DFT results

Within r2SCAN+rVV10 on rev-vdW-DF2 geometries, an ordered monolayer of the thiol C18H38S (R-SH → RS* + ½ H2, R = octadecyl) on bare Rh(111) (4.6 molecules per nm², 2 per cell) (remark: not checked against measurements) is found to have a SAM formation energy per molecule vs the unfunctionalized surface and gas-phase precursor (negative if exothermic) of -3.62 eV and a work function of the bare surface of 5.25 eV.

the CF⁺ + O dissociation pathway of isolated FCO⁺ was studied in ωB97M-V//ωB97X-D3(BJ) (remark: not checked against measurements), where its dissociation energy at 0 K equals 6.64 eV.

an isolated pair of neutral Rh and Pb atoms (lowest electronic state found, head-on collision, by centre-of-mass energy) was studied in scalar-relativistic LDA (remark: not checked against measurements), where its distance of closest approach at 1000 eV equals 0.753 Å and its distance of closest approach at 3000 eV equals 0.553 Å.

Within r2SCAN+rVV10, SnO₂(110) (rutile, initially clean) + 0.8 HCl(ads) per nm² (1.29 nm² cell) (remark: from a provisional projection; sensitive to the slab's thickness) is found to have an ICOHP(Cl-Sn), mean for added Cl bonded to 1 Sn of -5.08 eV and a mean Cl-Sn bond order (ICOBI) for added Cl bonded to 1 Sn of 0.67.

the P–Ni pair (neutral atoms, isolated) (lowest electronic state found, relative to the separate atoms) was studied in scalar-relativistic MP2 (remark: not checked against measurements), where its energy relative to the separated atoms at R = 0.2 Å equals 8010.6 eV, its energy relative to the separated atoms at R = 0.25 Å equals 5048.1 eV, its energy relative to the separated atoms at R = 0.3 Å equals 3295.9 eV, its energy relative to the separated atoms at R = 0.35 Å equals 2231.6 eV, its energy relative to the separated atoms at R = 0.4 Å equals 1549.9 eV and its energy relative to the separated atoms at R = 0.45 Å equals 1106.1 eV.

Me3SiNMe2/Ni(111) (clean surface) (coverage 1.20 per nm², intact) was studied in rev-vdW-DF2 (remark: the same calculation in r2SCAN+rVV10 missed its lab check), where its adsorption energy, negative when adsorption is favourable equals -0.97 eV.

gas-phase negative ion formation via e⁻ + MoO₂FCl → MoOFCl + O⁻ was studied in PBE0-D3(BJ)//ωB97X-D3(BJ) (remark: not checked against measurements), where its thermodynamic energy threshold E_thr at 0 K equals 4.61 eV.

Hf₄CuSi₄ (hafnium copper silicide) [C2/m, #12] (r2SCAN structure, axes b < c < a) was studied in PBEsol + Boltzmann transport with a constant mean free path (remark: not checked against measurements), where its orbital MR (B ⊥ I, Bλ = 100 T nm, three-axis average) equals 1.6 %, its orbital MR (B ⊥ I, Bλ = 1000 T nm, three-axis average) equals 46 %, its three-axis-averaged longitudinal orbital magnetoresistance at Bλ = 100 T·nm equals 0.98 % and its three-axis-averaged longitudinal orbital magnetoresistance at Bλ = 1000 T·nm equals 26 %.

the wet-etch reaction in which aqueous H₂F₃⁻ breaks the Si-Si bond of silicon modeled as a SiH(SiH₃)₂-SiH₃ cluster (3 further explicit waters, etchant at 1 mol/L, associative path) was studied in ωB97M-V/SMD//B3LYP-D4 (remark: this method missed its lab check; the change with temperature is unreliable), where its activation free energy at 80 °C (largest rise from the reactants or any earlier minimum) equals 121.1 kJ mol⁻¹ and its lg(k/s⁻¹) per bond from Eyring theory at 80 °C and c(etchant) = 1 mol/L equals -5.0.

an interstitial N2 molecule in amorphous In-Ga-Zn oxide (In:Ga:Zn = 4:1:1) (at a site beside a void where it rests at charge 0 as an N2 molecule, with N bonded to In at 2.43 Å, and N bonded to no metal, Fermi level at the conduction band minimum, against N2 gas) was studied in HSE06 (relaxed in HSE06) (remark: a learned potential made the glass; not checked against measurements; without dispersion; one site in one model), where its energy of formation for charge state 0 equals 1.48 eV.

Within ωB97M-V/SMD//B3LYP-D4 with 12 explicit outer waters, [Sn(HO₂)₂(OH)₂(H₂O)₂] dissolved in water (octahedral, singlet, ligand bound by 2 O, protonated at O ×2; ligand, in any protonation state: peroxide) is found to have a total charge on the outer waters from IAO population analysis of 0.02 e.

A Zr atom (bonded to 7 O at 2.03 to 2.37 Å; 6.3 Å into the orthorhombic Hf0.5Zr0.5O2 from the interface) in a stack of orthorhombic Hf0.5Zr0.5O2(100) on amorphous SiO2 was studied in r2SCAN ΔSCF on HSE06 geometries (remark: atoms' shifts narrowly missed their lab check; one small model of the interface; the alloy is an ordered stand-in), where its Zr 3d BE shift (vs. mean line inside orthorhombic Hf₀.₅Zr₀.₅O₂) equals -0.01 eV.

Within PBEsol ΔSCF on r2SCAN+rVV10 geometries, a C atom (bonded to 3 H and C; one of 4 alike) of gaseous bis(1-dimethylamino-2-methyl-2-propoxo)tin (Sn(dmamp)2) (isolated molecule) is found to have a C 1s ionization potential (IP, relative to vacuum, aligned to one experimental line) of 289.76 eV and a ΔEB(C 1s) relative to C bound to 4 H in CH₄(g) of -1.07 eV.

Within RPBE on rescaled rev-vdW-DF2 geometries, B penetration into Cu(111) (2.0 B atoms/nm², from its most stable site on the surface to that up to 2.15 Å deep) (remark: not checked against measurements) is found to have a zero-point-exclusive overall barrier height of 0.21 eV.

OH on a-Si₃N₄ with 4.3 NH₂ and 4.3 NH per nm² (coverage 0.86 per nm², intact) was studied in HSE06-D3//r2SCAN+rVV10 (remark: not checked against measurements; one small patch, and a learned potential made the glass; the surface is metastable, as it has a lower form; a bond of the surface opens), where its adsorption energy, negative when adsorption is favourable equals -2.52 eV.

Within B2GP-PLYP-D3(BJ)//ωB97X-D3(BJ), the dissociative (e,2e) ionization of gas-phase WF₃(OH) to OH⁺ and neutral WF₃ (remark: not checked against measurements; a ground state's spin is unsure) is found to have a thermodynamic energy threshold E_thr at 0 K of 17.58 eV.